| crystal | space group | method | remark | bulk modulus [GPa] |
|---|---|---|---|---|
| NaVNiAs₂ | I4̄m2, #119 | MACE-MPA-0 (machine-learned potential) | - | 33 |
| Cd₃HgS₃Se | R3m, #160 | PET-OMat-S (machine-learned potential) | - | 50 |
| Rb₂HgSnTe₄ | I4̄2m, #121 | PET-OMAD-S (machine-learned potential) | - | 16 |
| TiMoRu₃Co₃ | P4̄m2, #115 | PBEsol | - | 277 |
| Au₂InSn₃ | P4̄m2, #115 | MACE-MPA-0 (machine-learned potential) | - | 65 |
| CrCu₈ | I4/mmm, #139 | PBEsol | - | 159 |
| Ge₄S₂SeTe | Cm, #8 | MACE-MPA-0 (machine-learned potential) | - | 35 |
| Cs₃AuSeS | R3c, #161 | PET-OMAD-S (machine-learned potential) | - | 16 |
| Hg₃S₂Te | I4̄m2, #119 | PBEsol | - | 53 |
| CaSiGeO5 | C2/c | MACE-MPA-0+D3(BJ) (machine-learned potential) | - | 146 |
| Mg₂PbSnSe₄ | Pmm2, #25 | PBEsol | - | 58 |
| Nb₄Ir | I4/m, #87 | PET-OMat-S (machine-learned potential) | - | 202 |
| HfSnO₄ | Pmmm, #47 | PBEsol | - | 209 |
| LaCuIn | P6₃/mmc, #194 | r²SCAN | doubtful: it relaxed to a cell whose proportions differ from the given one's by over 8% | 59 |
| Cd6S3Se2Te | P-4m2 | Stillinger-Weber (force field) | - | 55 |
| Mg₂Cu₃In | Cmmm, #65 | r²SCAN | - | 86 |
| Ta₂NbIr | P4/mmm, #123 | PET-OMat-S (machine-learned potential) | - | 222 |
| B₂NP | P3m1, #156 | LDA | - | 229 |
| TiNb₂Au₉ | P3̄m1, #164 | MACE-MPA-0 (machine-learned potential) | - | 147 |
| K2SeCl4 | I4/mmm | vdW-DF2 | - | 16 |
| ScNbRh₄ | F4̄3m, #216 | PET-OMat-S (machine-learned potential) | - | 201 |
| Rb₄CdP₂ | R3̄m, #166 | SevenNet-0 (machine-learned potential) | - | 13 |
| Si₅C₃SnGe | Cm, #8 | r²SCAN | - | 116 |
| Ag2SnSTe2 | Cmc21 | PBEsol | - | 48 |